First-principles data

formula; system; theory; remark; energy change on adsorption of the intact molecule (negative if bound) [eV]
methylated a-SiO2 (SiOCH model) with 2.8 Si-CH3 and 1.4 OH per nm²; "(benzene)(1,3-cyclohexadiene)ruthenium adsorbed on a full inhibitor layer of bis(dimethylamino)dimethylsilane (bound by SiMe2(NMe2)2 + H* → SiC4H12N* + C2H7N; 0.7 per nm²), in-plane cell area 1.45 nm²"; optB88-vdW//r2SCAN+rVV10; "not checked against measurements; one patch of a glass that a learned potential made; the slab may have a lower form"; -0.89
pristine Ru(0001); "(cyclopentadienyl)tris(dimethylamido)hafnium adsorbed on a full inhibitor layer of diethyl sulfide (bound by Et2S → C2H5S* + C2H5*; 2.5 per nm²), in-plane cell area 1.57 nm²"; optB88-vdW//r2SCAN+rVV10; not checked against measurements; -1.10
pristine W(110); "dichlorobis(cyclopentadienyl)hafnium adsorbed on a full inhibitor layer of acetic acid (bound by AcOH → C2H3O2* + ½ H2; 7.4 per nm²), less one molecule per cell,, in-plane cell area 1.48 nm²"; r2SCAN+rVV10; not checked against measurements; -0.44
amorphous Si3N4 surface with 4.3 NH2 nm⁻² and 4.3 NH nm⁻²; "HfI4 adsorbed on a full inhibitor layer of acetic acid (bound by AcOH + NH2* → C2H3O2* + NH3; 4.3 per nm²), less one molecule per cell,, in-plane cell area 1.16 nm²"; ωB97M-V//r2SCAN+rVV10; "not checked against measurements; one patch of a glass that a learned potential made; the slab has a lower form"; -2.25
amorphous Al2O3 with 7.2 OH per nm²; "isopropoxodimethylaluminium adsorbed on a full inhibitor layer of acetylacetone (enol) (bound by Hacac + OH* → C5H7O2* + H2O; 3.6 per nm²), less one molecule per cell,, 1.11 nm² cell"; ωB97M-V//r2SCAN+rVV10; "not checked against measurements; a better pose may have been missed; one patch of a glass that a learned potential made; the slab has a lower form"; -1.58
pristine Cu(111); MoOF4 adsorbed, in-plane cell area 0.88 nm²; r2SCAN+rVV10; -; -1.29